DFT results

reaction Al(C2H5)(acac)* → Al(acac)* + C2H5* on Al/Co-terminated CoAl(110), acac: acetylacetonate | rev-vdW-DF2 (remark: this method puts whole depositions too far uphill; the program warned about an electronic state) | ΔE_rxn (species adsorbed separately) 0.24 eV
reaction Al(EtCp)(CH3)2* → Al(EtCp)(CH3)* + CH3* on Al/Ni-terminated NiAl(110) | optB88-vdW//rev-vdW-DF2 (remark: this method puts whole depositions too far uphill) | ΔE_rxn (species adsorbed separately) -0.10 eV
the reaction cyclo[CH(Si)CHCHCHCH]* → (Cp)* + Si* on Si-terminated NiSi2(111) | optB88-vdW//rev-vdW-DF2 (remark: not checked against measurements) | ΔE_rxn (species adsorbed separately) -0.24 eV
decomposition of surface-bound COOH to surface-bound COH and oxygen adatom on Rh(211) | RPBE//rev-vdW-DF2 (remark: not checked against measurements) | ΔE_rxn (species adsorbed separately) 0.18 eV
reaction Ir(MeCp)* → Ir(cyclo[C(CH2)CHCHCHCH])* + H* on Ir(211) | rev-vdW-DF2 (remark: this method puts whole depositions too far uphill) | ΔE_rxn (species adsorbed separately) -0.97 eV
organosilicate glass (SiCOH) with CH3/Si = 1 (Si22C22O33H66 model), reaction Si-CH3 + HF → Si-F + CH4 of one molecule with one Si-CH3 bond, at one 1.84 Å bond picked as typical, with the attacked Si bonded to 3 O and 1 C, and the leaving C to 3 H and 1 Si at angles of 109°, 111° and 113° to the bond | r²SCAN on r²SCAN+rVV10 geometries (remark: the same calculation in r2SCAN+rVV10 missed its lab check on reaction energies; the glass is a bond-switching model) | energy change on reaction (starting from the free gas and the empty glass, by-product lost to the gas phase, negative if energetically favoured) -1.72 eV
amorphous SiOₓ with x = 1.5 (modelled as Si44O66), reaction Si-Si + H2O → Si-OH + H-Si of one molecule with one Si-Si bond, at one 2.42 Å bond picked for a low transition state and for a low product, with the attacked Si bonded to 2 O and 2 Si, and the leaving Si to 2 O and 2 Si at angles of 102°, 111° and 117° to the bond | rev-vdW-DF2 on r²SCAN+rVV10 geometries (remark: the same calculation in r2SCAN+rVV10 missed its lab check on reaction energies; the glass is a bond-switching model) | reaction energy relative to the gas-phase molecule and the pristine glass (negative = exothermic) -1.26 eV
reaction MoCl4* + SiH3* → MoCl3* + SiH3Cl* on Si-terminated hexagonal MoSi2(10-11) | optB88-vdW//rev-vdW-DF2 (remark: this method puts whole depositions too far uphill; the surface itself rearranges) | ΔE_rxn (species adsorbed separately) -0.21 eV
reaction Ti(CH3)Cl3* + H* → Ti(CH3)Cl2* + HCl* on Si-terminated C54-TiSi2(111) | r²SCAN+rVV10//rev-vdW-DF2 (remark: this method puts whole depositions too far uphill; a pose that displaces a surface atom is lower) | ΔE_rxn (species adsorbed separately) 1.41 eV
the reaction CH3C(CH)CH* → CH3C(C)CH* + H* on N-terminated ε-TaN(10-11) | r²SCAN+rVV10//rev-vdW-DF2 (remark: not checked against measurements) | ΔE_rxn (species adsorbed separately) -0.05 eV
H-passivated Si(001)-(2×1) with a single Sb atom in the closest equivalent top-layer position that has no bond to the reaction site, reaction H* + H* → H2(g) (recombinative desorption) at the two atoms of one dimer (Si-H and Si-H), no H on Sb, 2.36 nm² cell | HSE06-D3(BJ)//r²SCAN+rVV10 (remark: not checked against measurements) | energy change of reaction, final state = separated products 2.20 eV | ΔE_rxn (adsorbed products, before desorption) 2.11 eV | desorption energy of the gas-phase product 0.09 eV
amorphous SiO2 containing one OH for every six silicon atoms (simulated as Si36O75H6), reaction Si-OH + H2 → Si-H + H2O of one molecule with one Si-OH bond, mean over 3 typical bonds | r²SCAN on r²SCAN+rVV10 geometries (remark: the same calculation in r2SCAN+rVV10 missed its lab check on reaction energies; the glass is a bond-switching model) | energy change on reaction (starting from the free gas and the empty glass, by-product lost to the gas phase, negative if energetically favoured) 1.12 eV